Computed values

RPBE on r²SCAN geometries gives solute Ti atoms in MoSi2 [I4/mmm, #139] (Δμi ≤ 0 and vacancy E_f ≥ 0 as the only bounds on the rich limits, no limits from other compounds) (remark: the same calculation in r2SCAN missed its lab check; may not be converged with the cell's size; this route is in doubt) an equilibrium activation energy Q for diffusion via Mo vacancies in the Mo-rich limit, measured from its lowest-energy site of 9.39 eV and an equilibrium activation energy Q for diffusion via Mo vacancies in the Si-rich limit, measured from its lowest-energy site of 7.87 eV.

PBEsol on r²SCAN geometries predicts that dissolved Co in Mo2C [Pbcn] (rich limits set by the pure elements or spontaneous vacancies, ignoring other compounds) (remark: the same calculation in r2SCAN missed its lab check; this route is in doubt) has an equilibrium activation energy Q for diffusion via Mo vacancies in the Mo-rich limit, measured from its lowest-energy site of 5.17 eV and an equilibrium activation energy Q for diffusion via Mo vacancies in the C-rich limit, measured from its lowest-energy site of 4.87 eV.